Simulation summary

Ba1 Pd1 Sn4 in #63 was studied in DFT (r2SCAN), where its absorption cross section per unit volume of a small sphere in water from 400 to 700 nm equals 16 μm²/μm³ and its absorption cross section per unit volume of a small sphere in water from 700 to 1350 nm equals 3.6 μm²/μm³. Ba1 Mn2 O5 Sr1 in #123 was studied in r2SCAN+U, where its formation enthalpy equals -2.56 eV atom⁻¹. Cu4 Ge2 Y3 in #189 was studied in DFT (r2SCAN), where its shortest Cu–Cu distance equals 2.58 Å, its shortest Cu–Ge bond length equals 2.69 Å and its shortest Y–Cu bond length equals 2.77 Å. Ba3Rh(CN)3 in P63/m was studied in DFT (r2SCAN), where its conduction-band effective mass equals 0.75 m₀.